Computed values

formula, case, theory, remark, result
a-InGaZnO4 at a low density of 5.24 g/cm³, "In atom (bonded to 5 O and 1 H; to 5 O without the defect; 2.26 Å from the defect) at an O vacancy holding two H (charge 0; as two H on metals; the missing O was bonded to 1 In, 1 Ga and 1 Zn; nearest metals Ga at 1.7 Å, Zn at 1.8 Å, In at 2.7 Å, Zn at 2.8 Å and In at 3.5 Å)", r2SCAN, not checked against measurements; a learned potential made the glass; with the core hole its sign may differ, initial-state In 1s core-level binding energy shift relative to the In average in the defect-free film -0.06 eV; initial-state In 1s core-level binding energy shift relative to the same atom in the defect-free structure -0.09 eV
α-cristobalite SiO2(101) with 4.9 single silanols per nm², "band of the O-H stretch of hydrogen-bonded OH bonded to Si (one mode per cell) at the reacting site after the step O-H* + InMe3 → O-InMe2* + CH4, 1.6 nm² cell", r²SCAN+rVV10, such values missed their lab check in r2SCAN+rVV10; the product may have lower forms; rough for a hydrogen-bonded group, anharmonic wavenumber estimated from a Morse potential 3290 cm⁻¹